DFT results

At the DFT (r2SCAN) level, a Si dangling bond (backed by three Si) with added SH near the interface of HfO2 on Si(001) (0.6 Å into the Si from interface 1, the upper (001) face of Si against HfO2) (remark: one site in one model; the site was built around H, so may be tight; a lower structure may be missing; not checked against measurements) shows a passivation reaction energy (negative if exothermic) exchanging atoms with orthorhombic S8 and H2 molecules (Fermi level at mid-gap of Si) of -0.82 eV and a reaction energy for passivation by H$_{2}$S with release of 1/2 H$_{2}$ (E$_{F}$ at Si mid-gap, negative = exothermic) of -0.54 eV. At the HISS level, a Si dangling bond (backed by three Si, a model of the Pb1 centre) with added SH near the interface of Si4O5N2 on Si(001) (1.1 Å into the Si from interface 2) (remark: one site in one model; the site was built around H, so may be tight; a lower structure may be missing; not checked against measurements) shows a passivation reaction energy (negative if exothermic) exchanging atoms with orthorhombic S8 and H2 molecules (Fermi level at mid-gap of Si) of -0.21 eV and a reaction energy for passivation by H$_{2}$S with release of 1/2 H$_{2}$ (E$_{F}$ at Si mid-gap, negative = exothermic) of 0.29 eV. According to HISS, a Si dangling bond (backed by one Ge, one O and one Si) with added SH near the interface of HfO2/SiO2 on Si0.75Ge0.25(001) strained to Si (0.6 Å into the Si0.75Ge0.25 from interface 1, the upper (001) face of Si0.75Ge0.25 against SiO2) (remark: one site in one model; the site was built around H, so may be tight; a lower structure may be missing; not checked against measurements) has a passivation reaction energy (negative if exothermic) exchanging atoms with orthorhombic S8 and H2 molecules (Fermi level at mid-gap of Si0.75Ge0.25) of -1.56 eV and a passivation reaction energy (negative if exothermic) from H2S, releasing 1/2 H2 (Fermi level at mid-gap of Si0.75Ge0.25) of -1.06 eV. According to HISS, a Si dangling bond (backed by two O and one Si) with added SH near the interface of SiO2 on Si(110) (1.4 Å into the amorphous SiO2 from interface 1) (remark: one site in one model; the site was built around H, so may be tight; a lower structure may be missing; not checked against measurements) has a passivation reaction energy (negative if exothermic) exchanging atoms with orthorhombic S8 and H2 molecules (Fermi level at mid-gap of Si) of -1.75 eV and a reaction energy for passivation by H$_{2}$S with release of 1/2 H$_{2}$ (E$_{F}$ at Si mid-gap, negative = exothermic) of -1.25 eV. At the hybrid DFT (HSE06) level, a V_O–SH complex near the a-SiO$_{2}$/a-InGaZnO$_{4}$ interface (model 2) (0.5 Å into the amorphous InGaZnO4 from interface 1) (remark: one site in one model; includes a wider rearrangement of the stack; a lower structure may be missing; the passivant doesn't stay bonded at the defect; not checked against measurements) shows a passivation reaction energy (negative if exothermic) exchanging atoms with orthorhombic S8 and H2 molecules (Fermi level at mid-gap of amorphous InGaZnO4) of -1.34 eV and a reaction energy of passivation by H$_{2}$S with release of 1/2 H$_{2}$, Fermi level at midgap of amorphous InGaZnO$_{4}$ (negative = exothermic) of -0.91 eV.